Formula	Space group	System	Functional	Remark	Result
amorphous In-Zn oxide (In:Zn = 5:1)	-	O atom (bonded to 3 In and 1 Zn; 2.65 Å from the defect) at an O vacancy (charge +2; the missing O was bonded to 3 In and 1 Zn; nearest metals In at 2.2 Å, In at 2.3 Å, Zn at 2.7 Å, In at 2.7 Å and In at 3.4 Å)	DFT (r2SCAN)	such values missed their lab check; a learned potential made the glass	C_Q(¹⁷O) 1.98 MHz; electric field gradient asymmetry parameter 0.49
the reaction chd* → cyclo[CH2CHCHCHCHCH]* + H* on Mo(110) precovered with 3.6 PF3 per nm²	-	1.12 nm² cell, chd: 1,3-cyclohexadiene	harmonic transition-state theory on rev-vdW-DF2	this method missed its lab check on clean surfaces' barriers; may be too fast, as any rise to the separated fragments isn't counted	log10(k$_1$/s⁻¹), forward step, T = 200 °C 12.2; log10(k$_1$/s⁻¹), forward step, T = 300 °C 12.5; log10(k$_1$/s⁻¹), forward step, T = 400 °C 12.7
β-phase Si$_3$N$_4$ (0001) surface with areal densities of 6.0 NH$_2$/nm² and 6.0 NH/nm²	-	band of the bend of NH bonded to two Si (mixed with the wag of NH2 bonded to Si; the lower in wavenumber of 2 such; one mode per cell) at the reacting site after the step N-H* + MoCl5 → N-MoCl4* + HCl, 1.5 nm² supercell	DFT (PBEsol)	not checked against measurements; other bonds also changed, which the equation doesn't show; the product may have lower forms; less sure, as it couples to atoms that were held	integrated IR absorption intensity per cell, polarised along the surface normal 2.6 km/mol
AlSb	F-43m	under (111)[11-2] shear, all other stress components relaxed	DFT (r2SCAN)	this method missed its lab check	theoretical strength in shear τ$_{th}$ (first local maximum of the Cauchy stress) 4.39 GPa; ratio of ideal shear strength to shear modulus 0.163
zinc-blende GaAs	F-43m	B on Ga's site next to a vacancy of Ga, charge -2, spin 1/2, about Cs symmetry, nucleus: Ga with 4 As at 2.45 to 2.49 Å, 6.1 Å from the atom with the most spin, mean of 2 alike	r2SCAN on HSE06 geometries	the isotropic part lacks core polarization; in a test radical the isotropic part was over 25% off the all-electron value	⁶⁹Ga isotropic hyperfine coupling 46.6 MHz; anisotropic part (A∥ − a$_{iso}$)/2 of the ⁶⁹Ga hyperfine interaction 5.99 MHz
H-terminated 4H-SiC(0001) (one H per top Si atom) after adsorption of 4.1 HCl per nm²	-	reaction HCl(g) → HCl(surface, split or whole), surface unit cell of 0.98 nm²	r2SCAN+rVV10	this method missed its lab check on metals; a rebuilt layer, which a real surface needn't reach; on the hexagonally stacked one of this polytype's two terraces	average reaction energy from zero to this coverage -0.68 eV
wet-chemical scission of the gallium silicate model compound Ga(OH)$_2$(H$_2$O)–OSi(OH)$_3$ at its Ga–O bond by aqueous H$_2$O$_2$ along a pathway that conserves the O–O bond	-	microsolvated by 3 extra waters, 1 mol/L etchant, metal binds the entering ligand first	ωB97M-V/SMD//B3LYP-D4	this method missed its lab check; the change with temperature is unreliable; the metal has fewer neighbors than in many solids, so may react far more easily than its film; the metal may hold too few waters; ωB97M-V's barriers on metals are below measured ones; forms with a further bridge, which can be much lower, were left out	overall free-energy barrier ΔG‡ (80 °C, largest climb from the reactants or any earlier minimum) 50.6 kJ mol⁻¹; log₁₀(k$_{TST}$/s⁻¹) per bond (80 °C, [etchant] = 1 M) 5.4
α-GaN	-	Mn replacing Ga next to Al replacing Ga, charge +1, spin 3/2, about C1 symmetry, nucleus: Ga with 4 N at 1.93 to 2.00 Å, 3.21 Å from the atom with the most spin	DD-PBE0 on HSE06 geometries	-	nuclear quadrupole coupling constant (NQCC) of gallium-69 16.4 MHz; integrated spin magnetization in the atom's Voronoi volume 0.010 electrons
BPSG dielectric containing three boron and two phosphorus atoms per 14 silicon atoms (represented by Si$_{28}$B$_6$P$_4$O$_{75}$)	-	reaction Si-O + CH3OH → Si-OCH3 + H-O of one molecule with one Si-O bond, attack at Si in 4-fold O coordination, leaving O attached to 1 P and 1 Si with a bond angle of 123°, at one 1.66 Å bond selected for a low-energy TS	r2SCAN+rVV10	this method missed its lab check on reaction energies; the glass is a bond-switching model; other bonds change too; includes a lasting rearrangement of the glass	ΔE$_{rxn}$ (vs. free molecule + empty glass, negative = favourable) -0.65 eV
galena (PbS)	Fm-3m	H on S's site	hybrid DFT (HSE06)	a further charge may be stable; this method missed its lab check	highest thermodynamically stable charge state 1 e; lower end of the stable charge-state range 0.00 e
initially unpassivated palladium (111) surface with oxygen adsorbed to an areal density of 7.6 atoms/nm²	-	reaction H2O(g) → O(surface) + H2(g), surface unit cell of 0.79 nm²	r2SCAN+rVV10	this method missed its lab check; a rebuilt layer, which a real surface needn't reach; its electronic state is in doubt; r2SCAN+rVV10's magnetism here may be an artefact	average reaction energy from zero to this coverage 1.37 eV
(Sr, Ti) co-doped layered hexagonal AlN with 12.5% Sr and 12.5% Ti on the cation sites, layers held flat	-	zero external stress, random alloy modelled by one Al$_{36}$Sr$_6$Ti$_6$N$_{48}$ SQS	DFT (r2SCAN)	not checked against measurements	lattice parameter a 3.486 Å; c-axis lattice parameter 4.236 Å
a-In–Ga–Zn–O with cation ratio In:Ga:Zn = 1:2:1	-	In atom (bonded to 5 O at 2.05 to 2.28 Å), quenched sample no. 7, free of defects	HSE06 on r2SCAN geometries	such values missed their lab check, which had only other elements; a learned potential made the glass	¹¹⁵In nuclear quadrupole coupling constant (C_Q) -88 MHz
ZrSiO$_4$	I4$_1$/amd	P replacing Si, defect charge -1, Cs point symmetry	DFT (r2SCAN)	-	interatomic distance d_P–O from the defect P, averaged over 3 adjacent O atoms 1.579 Å; net spin magnetic moment 0 Bohr magnetons
a single Sb adatom at a close-packed step of W(110)	-	-	RPBE	not checked against measurements	E$_{ad}$ at the lower side of the step edge (isolated-atom reference, negative = stable) -4.476 eV
bilayer of GaSe-type GaInSe2 (Se-Ga-In-Se from the bottom) in AbbA BaaB stacking	-	stacking written from the bottom layer up, anion sites capitalized	optB86b-vdW	not checked against measurements	calculated band gap 1.01 eV
amorphous GaZnO_x (Ga/Zn = 2/1)	-	Zn atom (bonded to 4 O; 3.94 Å from the defect) at an O vacancy (charge 0; the missing O was bonded to 2 Ga and 1 Zn; nearest metals Zn at 1.6 Å, Ga at 1.7 Å, Ga at 2.4 Å, Ga at 3.1 Å and Ga at 3.2 Å)	LAK on r2SCAN geometries	such values missed their lab check; a learned potential made the glass	⁶⁷Zn C_Q 50.3 MHz
regular Zn atom (as a self-trapping site) near the interface of amorphous HfO2 on amorphous InGaZn4O7	-	d = 4.4 Å from interface 2 into a-InGaZn$_4$O$_7$, local coordination 4 × O	DFT (r2SCAN)	one site in one model; shallow levels aren't counted	charge state stable throughout the band gap of amorphous InGaZn$_4$O$_7$ 0.00 e
CH$_3$CH$_2$OH on (111)-oriented iridium with a preadsorbed MeCp density of 1.9 × 10¹⁴ cm⁻²	-	1.61 nm² surface supercell	r2SCAN+rVV10//rev-vdW-DF2	the same calculation in rev-vdW-DF2 missed its lab check on clean surfaces	ΔE$_{ads}$ (negative for stable adsorption) -0.80 eV
clean gold (111) surface	-	ordered monolayer of the alkyne C12H5F17 (R-C≡CH → RCC* + ½ H2, R = 1H,1H,2H,2H-perfluorodecyl), 2.29 × 10¹⁴ molecules/cm², 1 per cell	rev-vdW-DF2	this kind of calculation missed its lab check; without the herringbone reconstruction	adlayer thickness from the outermost atom of the uncoated surface to that of the adsorbates, disregarding hydrogen 10.2 Å
surface formed when 8.5 Br atoms per nm² are added to clean Si(100) with p(2×2) dimer buckling	-	recoil ejection of Br from the surface, kick along the outward normal to the Br atom, which has 1 Br-Si bond to the surface and is outermost, 1.18 nm² cell at 0 K, one trajectory after a recoil of 3.668 eV, the departing fragment being the kicked atoms with any ligands that hung on them, less any that have broken away	r2SCAN molecular dynamics	-	local magnetic moment of the ejected fragment (atomic spheres) at 17.47 fs 0.00 Bohr magnetons; local magnetic moment of the ejected fragment (atomic spheres) at 38.66 fs 0.00 Bohr magnetons; local magnetic moment of the ejected fragment (atomic spheres) at 66.48 fs 0.00 Bohr magnetons; local magnetic moment of the ejected fragment (atomic spheres) at 126.1 fs 0.08 Bohr magnetons; local magnetic moment of the ejected fragment (atomic spheres) at 233.42 fs 0.06 Bohr magnetons; local magnetic moment of the ejected fragment (atomic spheres) at 281.12 fs 0.08 Bohr magnetons
HiPr-amd adsorbed on Al-terminated NiAl(100)	-	HiPr-amd: N,N'-diisopropylacetamidine	rev-vdW-DF2	this method missed its lab check	ΔE$_{ads}$ (negative for stable adsorption) -2.76 eV; formation energy (gas-phase references: CH$_4$, NH$_3$, H$_2$) 3.93 eV
monoclinic HfO$_2$	P2$_1$/c	Ti replacing Hf next to S replacing O, charge +1, spin 1/2, on the O site with 3 Hf at a mean 2.08 Å, about C1 symmetry, nucleus: O with 4 Hf at 2.15 to 2.26 Å, 2.89 Å from the atom with the most spin	r2SCAN on HSE06 geometries	this charge is never the stable one	¹⁷O quadrupole coupling constant -0.58 MHz; integrated spin magnetization in the atom's Voronoi volume 0.041 electrons
slab model of the orthorhombic Pca21 Hf$_{0.5}$Zr$_{0.5}$O$_2$ (100) surface (free-standing, 3 cation layers)	-	adsorbate-free, polar along c, Hf and Zr ordered in alternate layers	LDA on r2SCAN+rVV10 geometries	not checked against measurements	parent bulk phase energy with the monoclinic (P21/c) bulk set to zero 43.3 meV per cation